At the SCAN+rVV10 level, V$_{2}$Mo$_{2}$Al$_{3}$(0001) surface [R$\bar{3}$m] (film 6.1 angstroms in thickness) shows a work function of 4.40 eV.
According to HSE06, the (001) surface of HfTiGe [I4/mmm] (22.1 Å film) has a work function of 3.31 eV.
According to mTASK, a (001) slab of WAl (~12 Å thick ({100} of the parent cubic lattice)) has a work function of 3.12 eV.
According to r²SCAN, the (100) surface of ReCr2O6 [P42/mnm] (9.0 Å film) has a work function of 5.76 eV.